DFT results

Q: What does DFT (r2SCAN) give for cleavage through a sheet of Mn on Ir sites in the (111) plane of Ir in Fm-3m (3.91 Mn per nm² or 1 per 4 primitive cells of the plane, neutral cell, cut between atomic planes 2.22 Å apart) (remark: this method missed its lab check)?
A: The change in the relaxed work of separation per Mn atom (its segregation energy from the crystal to the new surface, negative if it embrittles) is -0.12 eV and the relative change in the relaxed work of separation (from the pure crystal's) is -1.5 %.